| Formula | System | Method | Remark | Result |
|---|---|---|---|---|
| the gas-phase reaction CH2C(NH2)NH2 → CH2CNH + NH3 | - | ωB97M-V//PBE0-D3(BJ) | not checked against measurements | heat of reaction, ΔH, at 298 K 96.5 kJ mol⁻¹ |
| gas-phase reaction SiH4 + H2O → SiH3(OH) + H2 | - | ωB97M-V//PBE0-D3(BJ) | - | ΔrH(298 K) -68.2 kJ mol⁻¹; Gibbs energy change on reaction at 298 K and 1 bar -67 kJ mol⁻¹; Gibbs energy change on reaction at 500 K and 1 bar -66 kJ mol⁻¹; Gibbs energy change on reaction at 700 K and 1 bar -67 kJ mol⁻¹ |
| gas-phase formation of Re(CH₃)F₅ and Al(CH₃)₂F from ReF₆ and Al(CH₃)₃ via ligand exchange | - | r2SCAN-D4//ωB97X-D3(BJ) | not checked against measurements; strong spin-orbit coupling is left out | reaction enthalpy ΔHr (298 K) -94.8 kJ mol⁻¹ |
| gas-phase reaction Si(NiPr2)(OMe)3 → Si(NHiPr)(OMe)3 + propene | - | r2SCAN-D4//PBE0-D3(BJ) | not checked against measurements | ΔrH(298 K) 61.3 kJ mol⁻¹ |
| gas-phase reaction Bi(NEtMe)3 + H2O → Bi(NEtMe)2(OH) + HNEtMe | - | ωB97M(2)//PBE0-D3(BJ) | not checked against measurements | ΔrH(298 K) -24.4 kJ mol⁻¹ |
| homogeneous gas-phase silylation step ScCl₃ + SiHCl₃ → Sc(SiCl₃)Cl₂ + HCl | - | PBE0-D3(BJ)//ωB97X-D3(BJ) | not checked against measurements | reaction enthalpy ΔHr (298 K) 139.4 kJ mol⁻¹ |
| the gas-phase reaction WOBr4 → WOBr3 + Br | - | optB88-vdW//PBE0-D3(BJ) | not checked against measurements | heat of reaction, ΔH, at 298 K 234.4 kJ mol⁻¹ |
| gas-phase reaction SiBr3I → SiBr3 + I | - | rev-vdW-DF2//PBE0-D3(BJ) | - | heat of reaction, ΔH, at 298 K 266.8 kJ mol⁻¹ |
| gas-phase reaction WO(OiPr)4 → WO(OH)(OiPr)3 + propene | - | PBE0-D3(BJ) | not checked against measurements | ΔrH(298 K) 83.0 kJ mol⁻¹; reaction entropy at a temperature of 298 K and a pressure of 1 bar 187 J/(mol K) |
| gas-phase reaction CoCp2 + Si(OH)4 → Co(OSi(OH)3)Cp + CpH | second reactant: a molecular model of a silanol, in a model with no Si-H; surface modeled: silica | PBE0-D3(BJ)//ωB97X-D3(BJ) | not checked against measurements | reaction enthalpy ΔHr (298 K) 63.4 kJ mol⁻¹ |
| homogeneous gas-phase protolytic reaction between SiH₂Cl₂ and (CH₃)₃CNH₂ producing SiH₂ClNHC(CH₃)₃ and HCl | - | r2SCAN-D4//ωB97X-D3(BJ) | - | reaction enthalpy ΔHr (298 K) 25.4 kJ mol⁻¹ |
| the gas-phase ligand exchange SiHCl3 + SiH2I2 → SiCl3I + SiH3I | - | r2SCAN-D4//ωB97X-D3(BJ) | not checked against measurements | reaction enthalpy ΔHr (298 K) 8.8 kJ mol⁻¹ |